With LDA, we obtain for the point defect Rh_Ti in Au2 Ti1 in No. 139 (1 in 9) a near-Fermi-level density of states (DOS, window half-width ≈ 0.4 eV) of 0.807 states/eV per atom and a maximum spin magnetic moment on a single atom of 0.002 Bohr magnetons.

With r2SCAN, we obtain for Cu1 Mg1 Ni1 Y1 in No. 216 a near-Fermi-level density of states (DOS, window half-width ≈ 0.4 eV) of 0.645 states/eV per atom.

With HISS, we obtain for a (010)-oriented Se3 Sr1 Zr1 surface in No. 62 (3.9 Å film) (remark: doubtful: it includes the strain energy of another functional's geometry) a γ_surf of 0.36 J m⁻².

Calculations on a neutral V vacancy (4-fold site) in Gd2V2O7 in P-1 (44-atom cell) with HSE06 (remark: not the ground state) yield a calculated electronic gap between occupied and empty levels of 2.109 eV, a net magnetic moment of the simulation cell (spin only) of 59 Bohr magnetons and a maximum spin magnetic moment on a single atom of 6.926 Bohr magnetons.

Calculations on a (100)-oriented Pd3 S1 surface in No. 63 (3.7 Å film) with r2SCAN+SOC yield a work function φ of 4.29 eV.

With PET-OMat-S (machine-learned potential), we obtain for Li substituting for Mg (site 3 of 5) in Mg15Sc in P-6m2 (1 in 45) a ΔE_sub of 0.06 eV.

Calculations on Cd2 Hg1 S4 Zn1 in No. 38 with PBEsol yield an electron band mass of 0.08 m_e.

Calculations on the point defect P_N (next to 4 Ti and 2 W) in N3 Ti2 W2 in No. 139 (1 in 15) with r2SCAN yield a near-Fermi-level density of states (DOS, window half-width ≈ 0.4 eV) of 0.367 states/eV per atom.